Computed values

ordered SrSn0.5Ge0.5F4 (space group P4mm, No. 99), same cell size and shape as Ba2SnGeF8 by rVV10 => hole mass (harmonic mean over directions) 3.880 m_e
calcium aluminum silicide (CaAl2Si2) (space group P-3m1, No. 164) by SCAN => density of states within about 0.2 eV of the Fermi level 0.093 states/eV per atom
InGa3Se2S2 (space group P3m1), -0.75% biaxial strain in the (0001) plane by DFT-LDA => calculated smallest direct gap 0.856 eV
Al3PAs2 (space group P3m1, No. 156) by DFT-LDA => calculated band gap 1.32 eV
Ag-Cu-In compound AgCuIn (space group I4mm, No. 107) by DFT (PBE) => density of states within about 0.2 eV of the Fermi level 0.254 states/eV per atom, mean Fermi velocity 11.82 10⁵ m/s
TeMoO6 (space group P4mm, No. 99) by DFT (PBEsol) => density 4.855 g/cm³, mean distance to the nearest neighbour 1.850 Å, lattice constant a 5.331 Å, lattice constant c 3.847 Å, mean distance from the Te site to its 5 nearest neighbours 1.903 Å
SrSnO3 (strontium tin oxide) (space group Pm-3m, No. 221), same cell size and shape as SrRuO3 by DFT (PBEsol) => mean distance to the nearest neighbour 2.116 Å, mean distance from the Sn site to its 6 nearest neighbours 1.954 Å
lanthanum bismuth aluminum oxide (LaBiAl2O6) (space group I-42m, No. 121), +1.5% biaxial strain parallel to (001), zero out-of-plane strain by DFT (PBE) => mean distance to the nearest neighbour 2.051 Å, shortest distance from Bi to its first shell of neighbours 2.484 Å, longest distance from Bi to its first shell of neighbours 2.974 Å